Simulation summary

| Crystal | Symmetry | Case | Functional | Maximum first-shell Si–neighbour separation r_max [Å] | Mean transverse normal strain [%] |
|---|---|---|---|---|---|
| ordered Ge0.75Si0.25O2 | Immm | -3.6% strain applied along the [100] axis | PBE | 1.918 | 1.388 |